Calculated properties

With r2SCAN+rVV10, we obtain for the reaction Ru(tmm)(CO)3 → Ru(tmm)(CO)2* + CO (Ru(tmm)(CO)3 = tricarbonyl(trimethylenemethane)ruthenium) at a full inhibitor layer of aniline (bound by aniline → C6H6N* + H*; 2.7 per nm²), less one molecule per cell, on bare amorphous Al2O3 (1.11 nm² cell) (remark: an unconfirmed saddle; one patch of a glass that a learned potential made) a Bader charge of the reacting O atom at the transition state of -1.65 e, a Bader charge of the reacting Ru atom at the transition state of 0.87 e and a Bader charge of the reacting C atom at the transition state of 1.17 e. Calculations on the reaction O-[C5H10F3Si]* + MoCl5 → O-MoCl4* + [C5H10F3Si]Cl at a full inhibitor layer of (dimethylamino)dimethyl(3,3,3-trifluoropropyl)silane (bound by SiMe2(C2H4CF3)(NMe2) + H* → SiC5H10F3* + C2H7N; 2.1 per nm²), less one molecule per cell, on amorphous SiO2 with 4.1 OH per nm² (1.45 nm² cell) with r2SCAN+rVV10 (remark: one patch of a glass that a learned potential made; the slab has a lower form) yield a Bader charge of the reacting O atom at the transition state of -1.55 e, a Bader charge of the reacting Si atom at the transition state of 2.93 e, a Bader charge of the reacting Mo atom at the transition state of 2.15 e and a Bader charge of the reacting Cl atom at the transition state of -0.55 e. With r2SCAN+rVV10, we obtain for the reaction O-[C4H12NSi]* + HfCl4 → O-HfCl3* + [C4H12NSi]Cl at a full inhibitor layer of bis(dimethylamino)dimethylsilane (bound by SiMe2(NMe2)2 + H* → SiC4H12N* + C2H7N; 2.0 per nm²) on amorphous MoO3 with 4.1 OH per nm² (a model of molybdenum's native oxide) (1.46 nm² cell) (remark: an unconfirmed saddle; one patch of a glass that a learned potential made) a Bader charge of the reacting O atom at the transition state of -1.03 e, a Bader charge of the reacting Si atom at the transition state of 2.88 e, a Bader charge of the reacting Hf atom at the transition state of 2.53 e and a Bader charge of the reacting Cl atom at the transition state of -0.67 e. With r2SCAN+rVV10, we obtain for the reaction O-[C8H11O2Si]* + HfCp(NMe2)3 → O-Hf(C5H5)(NMe2)2* + [C8H11O2Si]NMe2* (HfCp(NMe2)3 = (cyclopentadienyl)tris(dimethylamido)hafnium) at a full inhibitor layer of trimethoxy(phenyl)silane (bound by SiPh(OMe)3 + H* → SiC8H11O2* + CH4O; 2.5 per nm²), less one molecule per cell, on amorphous HfO2 film surface with an areal OH density of 6.7/nm² (in-plane cell area 1.19 nm²) (remark: an unconfirmed saddle; one patch of a glass that a learned potential made; other bonds change too; the reference layer relaxed to a lower form) a Bader charge of the reacting O atom at the transition state of -1.33 e, a Bader charge of the reacting Si atom at the transition state of 3.15 e, a Bader charge of the reacting Hf atom at the transition state of 2.44 e and a Bader charge of the reacting N atom at the transition state of -1.46 e.